crystal & space group & case & method & remark & result \\
\hline
the reaction Ta(N(CH3)2)* → Ta* + N(CH3)2* on Si-terminated TaSi2(10-12) & - & - & rev-vdW-DF2 & this method missed its lab check; the surface itself rearranges & forward barrier E_a,fwd, referenced to the adsorbed reactant 1.22 eV \\
aqueous species CeF4(H2O)2⁻ & - & distorted octahedral, doublet & ωB97M-V/SMD//B3LYP-D4 with no outer waters & - & highest occupied orbital eigenvalue ε_H -7.741 eV; LUMO energy (may be a diffuse state) 0.492 eV; solvation energy from a continuum solvent model -316.4 kJ/mol; molecular dipole moment referenced to the center of mass 9.04 D \\
initially bare a-HfO2 with 5.0 HCl adsorbed per nm² & - & 1.20 nm² cell & HSE06//r²SCAN+rVV10 & a rebuilt layer, which a real surface needn't reach; one patch of a glass that a learned potential made & valence band edge of the top half of the slab, referenced to the vacuum level -8.04 eV; E_LUMO − E_vac for the upper half of the slab -2.71 eV \\
Co(CH2CHCH2)(CO)(ads) → Co(CH2CHCH2)(ads) + CO(ads) on mixed-terminated (Al/Co) CoAl(110) & - & - & optB88-vdW//rev-vdW-DF2 & this method puts whole depositions too far uphill; the program warned about an electronic state & ΔE_r (each adsorbed species calculated separately) -0.43 eV \\
clean Ru(0001) surface & - & Hf atom (in C10H10ClHf; bonded to 10 C and Cl, and to 3 Ru of the surface) of reacted HfCp2Cl2 (split into C10H10ClHf (on Ru) and Cl (on Ru)), coverage 0.99 per nm² & r²SCAN+rVV10 & other products may be lower & min. Hf-C bond distance 2.50 Å; longest Hf–C bond length 2.59 Å; bonded Hf–Cl distance 2.51 Å; smallest r(Hf–Ru) to a substrate atom 2.66 Å; longest Hf–Ru bond length to the surface 3.53 Å; perpendicular height above the outermost heavy atom of the adsorbate-free substrate 2.6 Å \\
Ge(100)-(2×1), with one OH and one H on each dimer, and every OH on the same side of the row & - & O atom (in ClMoO2; bonded to Mo; one of 2 alike) of the adsorbed product of the step O-H* + MoO2Cl2 → O-MoO2Cl* + HCl, coverage 0.78 per nm² & HSE06 ΔSCF on r²SCAN+rVV10 geometries & its lab check passed, but had no case like this; the product may have lower forms; less sure, as electrons probably drifted into a level that the hole pulls down & O 1s BE (vs. E_vac of the adsorbate-free surface, one-point calibration to experiment) 535.33 eV \\
amorphous InGaZnO4 of low density (4.75 g/cm³) & - & O atom (bonded to 1 In, 1 Ga and 1 Zn; 3.09 Å from the defect) at interstitial H (charge -1; as H on metal; nearest metals Ga at 1.6 Å, In at 2.6 Å, Zn at 2.7 Å, In at 3.4 Å and Ga at 3.6 Å) & r²SCAN & such values missed their lab check; a learned potential made the glass; usually not the lowest form at this charge; the sign means little, as η is near 1 & ¹⁷O QCC (C_Q) 5.57 MHz; η_Q 0.94 \\
reaction Mo((CH3)3CN)(N(CH3)2)2* → Mo(N(CH3)2)2* + (CH3)3CN* on Si-terminated Mo3Si(110) & - & - & harmonic transition-state theory on rev-vdW-DF2 & this method missed its lab check on barriers & log10(k_1/s⁻¹), forward step, T = 200 °C 4.7; log10(k_1/s⁻¹), forward step, T = 300 °C 6.1; log10(k_1/s⁻¹), forward step, T = 400 °C 7.1; lg(k_rev/s⁻¹) at 300 °C, site-normalised, unit coverages -0.4 \\
diamond cubic Si & Fd-3m & Co on Si's site, neutral, 1 unpaired electron & r²SCAN & rough, as its electronic state depends on the k-points & Co-Si bond length (3 nearest Si atoms) 2.25 Å; longitudinal force constant Φ_L(Co–Si) for the 3 Si atoms nearest to Co 7.5 eV/Å²; distance between Co and its 4th closest Si neighbour 2.25 Å; Co–Si stretching force constant for the 4th nearest Si atom 8.0 eV/Å² \\
gaseous Si2HCl5 & - & name: pentachlorodisilane & binary-encounter-Bethe (BEB) theory on Hartree-Fock orbitals with an ωB97M-V threshold & not checked against measurements & total electron impact ionisation cross-section at 12 eV 0.224 Å²; total electron impact ionisation cross-section at 15 eV 1.75 Å²; total electron impact ionisation cross-section at 20 eV 6.65 Å²; total electron impact ionisation cross-section at 30 eV 13.6 Å²; total electron impact ionisation cross-section at 50 eV 19.1 Å²; total electron impact ionisation cross-section at 70 eV 20.0 Å² \\
alpha-AlF3 & R-3c & Si on F's site & r²SCAN & - & nearest-neighbor Si-Al distance (charge state -3) 2.25 Å; silicon displacement from the lattice site in the -3 charge state 1.08 Å \\
zinc blende Ge$_{0.5}$Si$_{0.5}$ & F$\bar{4}$3m & gadolinium at the germanium position, Δμ$_{i}$ = 0 for all elements, relative to the elemental phases & r²SCAN with HSE06 band edges & not converged with the cell's size; the guest's 4f shell is frozen; not checked against measurements & ΔH_f (E_F = E_VBM + E_g/2) 2.22 eV; lowest-formation-energy charge state at midgap -1 e \\